Calculated properties

Ba8V7O22 in R-3m, Mo substituting for V (site 4 of 4), 1 in 7 / DFT (r2SCAN) / density of states N(E) averaged over approximately EF ± 0.4 eV: 0.288 states/eV per atom / spin polarisation in the vicinity of the Fermi level: 87.50 % / net spin magnetic moment per cell: 8 μB / maximum local spin moment: 1.768 μB
Br2Cl4CsLiTe in C2 / hybrid DFT (HSE06) / heat of formation: -1.2 eV/atom